DFT results

FeNiB (Fmmm) / GGA-PBE / length of lattice vector a 4.213 angstrom / b-axis lattice constant 7.055 angstrom / lattice parameter c 7.234 angstrom / theoretical density 7.745 g cm⁻³ / ⟨dNN⟩ 2.138 angstrom / minimum first-shell distance around Ni 2.138 angstrom